Calculated properties

| compound | symmetry | case | functional | magnetic moment of Li [μB] | relaxation volume [Å³] | shortest Li-Ti distance [Å] | shortest Li-N distance [Å] |
|---|---|---|---|---|---|---|---|
| tetragonal dititanium nitride | P42/mnm | Li(i) | DFT-r2SCAN | 0.0 | 6.9 | 2.13 | 2.13 |